r²SCAN+U run on C2/c FeSiO3 clinopyroxene(0 1 0) surface, FeO2 termination above Fe finished: bulk CBM minus lowest unoccupied surface-state energy = 0.59 eV, tensile surface stress τ averaged over in-plane directions = 1.7 N/m
DFT-r2SCAN run on AgMgAlF6 (space group P-31c), (0001) surface, ending in half a plane of Ag over 3 F finished: bulk CBM minus lowest unoccupied surface-state energy = 0.80 eV, tensile surface stress τ averaged over in-plane directions = -0.5 N/m